DFT results

DFT (LDA) gives La substituting for Ba in Ba2Au4Ga3Sb in C222 (1 in 6) a DOS within ~0.4 eV of E_F of 0.511 states/eV per atom.

DFT-PBEsol gives the point defect Cd_Ag (site 3 of 6) in Ag₂Cu in P3m1 (substituted fraction x = 1/24) a DOS within ~0.4 eV of E_F of 0.271 states/eV per atom.

DFT-HSE06 predicts that V₆RuCo in Pm-3 has a DOS within ~0.4 eV of E_F of 0.518 states/eV per atom.

DFT-r2SCAN gives MgYCoCu₃ in R3m a DOS within ~0.4 eV of E_F of 0.631 states/eV per atom and an energy of mixing ΔE_mix (reference states: MgYCu₄ and MgYCo₄, both in space group F-43m) of 81.13 meV atom⁻¹.

DFT-r2SCAN predicts that the point defect Zn_Mg in Mg₂PdBi in P4/mmm (substituted fraction x = 1/16) has a DOS within ~0.4 eV of E_F of 0.333 states/eV per atom.

DFT-HSE06 predicts that the point defect Hf_Zr (3-fold site) in Zr₃AlC₂ MAX phase in P6₃/mmc (substituted fraction x = 1/24) has a DOS within ~0.4 eV of E_F of 0.216 states/eV per atom.

DFT-PBEsol gives Ta₆IrRh in Pm-3 a DOS within ~0.4 eV of E_F of 0.614 states/eV per atom and an energy of mixing ΔE_mix (reference states: Ta₃Ir and Ta₃Rh, both in space group Pm-3n) of 0.502 meV atom⁻¹.

mBEEF predicts that a neutral Se-on-Te antisite (site 4 of 5) in InSb3SeTe5 in R3m (40-atom cell) has a DOS within ~0.4 eV of E_F of 0.128 states/eV per atom.

DFT (LDA) gives hexagonal vanadium diboride a DOS within ~0.4 eV of E_F of 0.376 states/eV per atom.

DFT-r2SCAN gives a neutral Rb vacancy in Rb2LiVBr6 in P-3m1 (30-atom cell) (remark: doubtful: the cells may be in different spin or electronic states, so their differences needn't come from the stated change) a DOS within ~0.4 eV of E_F of 0.246 states/eV per atom.

DFT-PBEsol predicts that ScCu₂Si₂ in I4/mmm has a DOS within ~0.4 eV of E_F of 0.249 states/eV per atom.

TM gives Pd5AgSi in P4/mmm a DOS within ~0.4 eV of E_F of 0.560 states/eV per atom.

DFT-r2SCAN predicts that the point defect Se_Te (site 2 of 3) in Sc₅Te₈ in C2/m (substituted fraction x = 1/16) has a DOS within ~0.4 eV of E_F of 0.286 states/eV per atom.

DFT-PBEsol predicts that La₂Cu₃Ga₆ in P-62m has a DOS within ~0.4 eV of E_F of 0.521 states/eV per atom.

DFT-PBEsol gives La₃TiAlS₇ in P6₃ (remark: doubtful: it relaxed to a cell whose proportions differ from the given one's by over 8%) a DOS within ~0.4 eV of E_F of 0.296 states/eV per atom, a spin polarization around the Fermi energy of 51.70 % and a maximum site-projected spin moment of 0.827 μB.

DFT-r2SCAN predicts that the neutral point defect Vac_Y (next to 2 Ca and 10 Y) in CaY₈ in I4/mmm (27-atom host supercell) has a DOS within ~0.4 eV of E_F of 1.633 states/eV per atom.

N12 gives FeCo₃ in P-3m1 a DOS within ~0.4 eV of E_F of 1.310 states/eV per atom, a spin polarization around the Fermi energy of -17.04 % and a maximum site-projected spin moment of 1.516 μB.

rVV10 gives the point defect As_Se (next to 1 Mn and 2 P) in MnPSe₄ in C2/m (substituted fraction x = 1/24) a DOS within ~0.4 eV of E_F of 0.375 states/eV per atom, a spin polarization around the Fermi energy of -13.60 %, a net spin magnetic moment per cell of 13.34 μB and a maximum site-projected spin moment of 2.676 μB.

DFT-HSE06 predicts that the point defect Zr_Ta in TaNi₂Al₅ in I4/mmm (substituted fraction x = 1/5) has a DOS within ~0.4 eV of E_F of 0.212 states/eV per atom.

rev-vdW-DF2 predicts that In₅S₇ in C2/m has a DOS within ~0.4 eV of E_F of 0.164 states/eV per atom.

DFT-HSE06 gives the neutral point defect Vac_In (site 3 of 6) in In₆GaTe₄Se₃ in Cm (42-atom host supercell) a DOS within ~0.4 eV of E_F of 0.308 states/eV per atom.

DFT-HSE06 predicts that a neutral Al vacancy (site 3 of 5) in Ba2MgAl7 in P-4m2 (30-atom cell) has a DOS within ~0.4 eV of E_F of 0.253 states/eV per atom.

DFT-r2SCAN predicts that the point defect Si_C (site 2 of 2) in Nb₄WC₂N₃ in P3m1 (12.5% Si substitution) has a DOS within ~0.4 eV of E_F of 0.347 states/eV per atom.

DFT-r2SCAN predicts that the neutral point defect Vac_La (17-fold site) in La₄NiGa₃ in Pmm2 (32-atom host supercell) has a DOS within ~0.4 eV of E_F of 0.895 states/eV per atom.

DFT (LDA) gives Sb substituting for Bi in BaMn2Bi2 in I4/mmm (1 in 10) (remark: not the ground state) a DOS within ~0.4 eV of E_F of 0.871 states/eV per atom, a spin polarization around the Fermi energy of -44.79 %, a net spin magnetic moment per cell of 41.75 μB and a maximum site-projected spin moment of 4.019 μB.

DFT-HSE06 predicts that Se substituting for P in MnFe4B2P in Fmmm (1 in 4) has a DOS within ~0.4 eV of E_F of 0.293 states/eV per atom, a spin polarization around the Fermi energy of -27.43 %, a net spin magnetic moment per cell of 49.25 μB and a maximum site-projected spin moment of 3.094 μB.

BEEF-vdW gives V₄N₃ in Fmmm a DOS within ~0.4 eV of E_F of 0.666 states/eV per atom.

r²SCAN+rVV10 predicts that Zr₃PdZn₂ in P4/mmm has a DOS within ~0.4 eV of E_F of 0.728 states/eV per atom.

optB86b-vdW gives a neutral Ta vacancy in TaSnSe2 in P63/mmc (32-atom cell) a DOS within ~0.4 eV of E_F of 0.465 states/eV per atom.

r²SCAN+SOC predicts that Ga substituting for B (9-fold site) in HfNb2B4 in Immm (1 in 20) has a DOS within ~0.4 eV of E_F of 0.175 states/eV per atom.

r²SCAN+SOC predicts that the neutral point defect Ga_Zr (site 1 of 2) in Zr₄AuGaN₂ in P-6m2 (32-atom host supercell) has a DOS within ~0.4 eV of E_F of 0.419 states/eV per atom.

DFT-PBEsol gives the neutral point defect Vac_Co in TiCo₂Ni in P4/mmm (32-atom host supercell) a DOS within ~0.4 eV of E_F of 1.004 states/eV per atom, a spin polarization around the Fermi energy of -44.30 %, a net spin magnetic moment per cell of 12.04 μB and a maximum site-projected spin moment of 1.030 μB.